crystal	system	functional	remark	result
H₂SO₄-assisted SiF₃-NHSiH₃ + H2O reaction (aqueous Si–N cleavage, silicon nitride cluster model)	3 additional explicit water molecules, 1 M preassociated etchant, associative pathway	PBE0-D3(BJ)/SMD//B3LYP-D4	this method missed its lab check; rough, as its top isn't a saddle; ωB97M-V's Si-N barriers are far below those from measured etch rates	effective activation Gibbs energy at 25 °C (maximum rise above the lowest preceding minimum, reactants included) 48.1 kJ/mol; log₁₀(k_TST/s⁻¹) per bond (25 °C, [preassociated etchant] = 1 M) 4.4
oxidation of a model Si(100) site by H₂O₂ in water (Si-Si bond of Si(OH)F-Si, edge of a Si10 cage with H caps)	3 additional explicit water molecules, 1 M etchant, stepwise oxidation	LC-ωPBE-D3(BJ)/SMD//B3LYP-D4	this method missed its lab check	effective activation Gibbs energy at 25 °C (maximum rise above the lowest preceding minimum, reactants included) 87.8 kJ/mol; per-bond log10 TST rate (rate in s⁻¹) for 1 M etchant at T = 25 °C -2.6
the aqueous cleavage of the Si-N bond of Si(NH2)3-NH2 (a cluster model of silicon nitride) by HF2⁻ with NH4⁺	3 further explicit waters, etchant at 1 mol/L, its parts already together, associative path	ωB97M-V/SMD//B3LYP-D4	this method missed its lab check; ωB97M-V's Si-N barriers are far below those from measured etch rates	effective activation Gibbs energy at 25 °C (maximum rise above the lowest preceding minimum, reactants included) 26.2 kJ/mol; log₁₀(k_TST/s⁻¹) per bond (25 °C, [preassociated etchant] = 1 M) 8.2
the aqueous cleavage of the Si-N bond of Si(NH2)3-NHSiH3 (a cluster model of silicon nitride) by water (helped by H3PO4)	3 further explicit waters, etchant at 1 mol/L, a second alternative to the lowest path found, associative path	ωB97M-V/C-PCM//B3LYP-D4	this method missed its lab check; ωB97M-V's Si-N barriers are far below those from measured etch rates	effective activation Gibbs energy at 25 °C (maximum rise above the lowest preceding minimum, reactants included) 83.2 kJ/mol